Computed values

Co(cyclo[CCHCHCHCH]) adsorbed on Co/Si-terminated CoSi(100) precovered with 13.7 Si per nm², 1.17 nm² cell by optB88-vdW//rev-vdW-DF2 (remark: the same calculation in rev-vdW-DF2 missed its lab check on clean surfaces; the surface itself rearranges) → formation energy relative to Co(s), CH4(g) and H2(g) 4.74 eV, ΔΔE_ads vs. clean surface (positive = weaker binding) -0.42 eV